{"compound": "TiNb3S4Se4", "space_group": "P3m1", "system": "at 4.5 GPa", "method": "r2SCAN+D3(BJ)", "spin polarization near the Fermi level [%]": -31.10, "maximum spin magnetic moment on a single atom [Bohr magnetons]": 0.510}
{"compound": "Cs2 I6 K1 V1", "space_group": "Fm-3m, cubic", "method": "r2SCAN", "spin polarization near the Fermi level [%]": 98.58, "maximum spin magnetic moment on a single atom [Bohr magnetons]": 2.046}